At the DSH level, AlAsInP (space group No. 160) (under biaxial strain of +1% in the (0001) plane, other dimensions fixed) shows a calculated band gap of 2.0 eV.
At the DFT-LDA level, the indium gallium aluminum phosphide InGaAl2P4 (space group No. 8) shows a calculated band gap of 1.4 eV.
At the HSE06 hybrid DFT level, the scandium aluminum nitride Sc4Al3N7 (space group No. 160) shows a calculated band gap of 1.4 eV.
According to HISS, the mercury gallium bismuth telluride HgGa4Bi4Te (space group No. 160) has a calculated band gap of 0.0 eV.